crystal & symmetry & case & functional & remark & result & observed \\
\hline
BiSbS$_{3}$ & - & two-dimensional (2D) nanosheet, +6% in-plane biaxial strain & LDA & doubtful: the gap is so narrow that the bands may be inverted & directionally averaged hole effective mass (harmonic mean) 1.246 m0 & - \\
orthorhombic ordered In$_{0.5}$Ga$_{0.5}$Te & I222, No. 23 & (100) biaxial strain, ε = +2% & HSEsol & - & computed band gap 0.48 eV & - \\
cubic CoNi$_{3}$W$_{8}$ & Pm-3m, No. 221 & - & revPBE & - & net magnetic moment μ 0.20 μB/atom & - \\
trigonal TaMoSSe$_{3}$ & P3m1, No. 156 & - & PBE+D3(BJ) & - & DOS within ~0.2 eV of E$_{F}$ 0.444 states/eV per atom; direction-averaged ω$_{p}$ 1.955 eV; Drude ħω_p (ab-plane component) 2.347 eV; intraband plasma frequency ω$_{p}$ (E ∥ c) 0.672 eV; direction-averaged resistivity scaling figure of merit (ρ$_{0λ}$) 31.57 10⁻¹⁶ Ω m²; ρλ perpendicular to the c-axis 21.82 10⁻¹⁶ Ω m² & - \\
orthorhombic Ti$_{2}$IrCo$_{2}$Al & Amm2, No. 38 & biaxially strained by +1.5% in the (100) plane, cell otherwise fixed & vdW-DF-cx & - & DOS within ~0.2 eV of E$_{F}$ 0.769 states/eV per atom; E(ε) − E(0) 7.336 meV atom⁻¹; mean biaxial stress (tension positive) 5.770 GPa & - \\
monoclinic ordered Ge$_{0.75}$Si$_{0.25}$ & C2/m, No. 12 & - & r2SCAN & - & computed lowest direct band-gap energy E$_{dir}$ 0.907 eV & - \\
hexagonal ordered Hf$_{0.5}$Zr$_{0.5}$N & P-6m2, No. 187 & - & SCAN & - & DOS within ~0.2 eV of E$_{F}$ 0.242 states/eV per atom & - \\
orthorhombic BaHfInSi$_{2}$ & Cmmm, No. 65 & under 1 GPa pressure & PBE & - & computed band gap 0.00 eV & - \\
tetragonal Co$_{2}$ZrSi$_{2}$ & I4/mmm, No. 139 & uniaxially strained by -1.5% along [110] & SevenNet-0 (machine-learned potential) & - & wavenumber of the lowest-lying optical phonon at the Brillouin zone centre (negative if imaginary) 130.8 cm-1 & - \\
orthorhombic MnCoB$_{2}$ & Pmn2$_{1}$, No. 31 & uniaxially strained by +1.6% along [100] & PBE & - & volume 8.1 Å³/atom & - \\
InAl3P2As2 & Pm & +0.8% biaxial strain in the (001) plane & MS2 & - & electron effective mass 0.34 m0 & - \\
orthorhombic Cs$_{2}$Pd$_{2}$PtS$_{4}$ & Fmmm, No. 69 & - & PBEsol & - & electron effective mass 1.36 m0 & - \\
orthorhombic LaLuAl$_{2}$O$_{6}$ & Imm2, No. 44 & - & MACE-MPA-0 (machine-learned potential) & - & wavenumber of the lowest-lying optical phonon at the Brillouin zone centre (negative if imaginary) -53.24 cm-1 & - \\
trigonal ordered Sn$_{0.5}$Ge$_{0.5}$Se$_{2}$ & P-3m1, No. 164 & - & SevenNet-l3i5 (machine-learned potential) & doubtful: it includes the strain energy of another functional's geometry & formation energy from the elements -0.21 eV/atom & - \\
monoclinic magnesium metatitanate & C2/m, No. 12 & (001) biaxial strain, ε = +4.5% & PBE & - & computed band gap 2.88 eV & unstrained MgTiO3 (geikielite, R-3): band gap 3.7 eV \\
orthorhombic Al$_{3}$P$_{2}$As & Imm2, No. 44 & - & HSE06@PBE & - & computed lowest direct band-gap energy E$_{dir}$ 2.256 eV & - \\